Formula	System	Functional	Remark	Imaginary-mode wavenumber with the rest of the host held rigid [cm-1]	Distance of the departing carbon atom from the attacked silicon atom [Å]	Distance between the attacked Si and the Br of the molecule [Å]	Distance between the Br of the molecule and the transferred H [Å]	Distance between the leaving C and the transferred H [Å]
organosilicate glass (SiCOH) with CH3/Si = 2/3 (Si27C18O45H54 model)	reaction Si-CH3 + HBr → Si-Br + CH4 of one molecule with one Si-CH3 bond, transition-state geometry for breaking one typical 1.84 Å bond joining the target Si (neighbors: 3 O, 1 C) to the leaving C (neighbors: 3 H, 1 Si, angles to this bond 110°, 112° and 112°)	r²SCAN+rVV10	the glass is a bond-switching model	223	2.19	2.85	2.01	1.20